DFT results

1. trigonal TiMoS2Se2 (P3m1), -1.5% [11-20] uniaxial strain: MGGAC DOS within ~0.2 eV of EF 0.208 states/eV per atom
2. orthorhombic V3GaC (Cmcm), at 3 GPa: r2SCAN DOS within ~0.2 eV of EF 0.566 states/eV per atom
3. orthorhombic PbHgSe2 (Amm2), at 4 GPa: r2SCAN+rVV10 DOS within ~0.2 eV of EF 0.239 states/eV per atom, average band velocity magnitude at EF 5.141 10⁵ m/s
4. rhombohedral GeSb3 (R-3m), in the SnSb3 lattice: PBEsol DOS within ~0.2 eV of EF 0.538 states/eV per atom